Computed values

Crystal  Symmetry  Method  Remark  ΔH_mix relative to Mg2AsBr (R-3m) and Mg2AsCl (R-3m) [meV/atom]
ordered Mg2AsBr0.25Cl0.75  #166  DFT-r2SCAN  doubtful: it includes the strain energy of another functional's geometry  2.181